Computed values

formula	symmetry	case	theory	remark	result
WNbSe3Te	P3m1	As_Te (site 2 of 2), sublattice concentration 1/6	HSE06 hybrid DFT	doubtful: it includes the strain energy of another functional's geometry	substitution energy 0.91 eV
SnIr2SrSb	P4/nmm	(100) face, 4.4 Å slab	HSE12s	-	density of states within about 0.2 eV of the Fermi energy 0.525 states/eV per atom